Calculated properties

Within r²SCAN, a CaCuIn2(010) slab (No. 63) (remark: on (010), C next to Ca, O to Ca and In) is found to have a ΔE‡_diss(CO2*, r²SCAN) of 0.97 eV, an EFS(CO2 dissociation, adjacent fragments, r²SCAN) of -0.98 eV and a r2SCAN TS energy for CO2 dissociation relative to the gas-phase molecule and clean surface of -0.52 eV.
CO (No. 62) was studied in HSE06+D3, where its magnetic moment equals 0.00 μB/atom.
Hf3Se4 (P63/m) was studied in r²SCAN, where its rigidity modulus equals 39 GPa and its tensile modulus equals 99 GPa.
AgB16O48Sr7Zr8 (No. 2) was studied in r2SCAN0, where its atomic volume equals 11.9 A^3/atom.